Computed values

TiRh (P4/mmm, tetragonal) by r²SCAN => calculated density 8.50 g cm⁻³, energy above the lowest-energy combination of other phases 24 meV atom⁻¹, cohesive energy 5.85 eV/atom, total DOS at the Fermi energy 1.12 per eV per atom [measured: TiRh (phase not stated): density 8.31 g/cm³]